DFT results

Calculations on orthorhombic CoP with PBEsol yield a D(E) averaged from about 0.4 eV below to about 0.4 eV above E_F of 0.485 states/eV per atom.
With PBE, we obtain for Ir2PtNiSi4 [Pm] a D(E) averaged from about 0.4 eV below to about 0.4 eV above E_F of 0.250 states/eV per atom.